rev-vdW-DF2 predicts that GeBiSbTe4 (R3m, #160) (-1.5% equibiaxial strain in (0001)) (remark: doubtful: the gap is so narrow that the bands may be inverted) has a harmonic mean of the directional hole effective masses of 0.441 m₀. PET-MAD-S 1.6 (machine-learned potential) gives Mg5Se4Te (I-4m2, #119) an average volume per atom of 28 Å3/atom.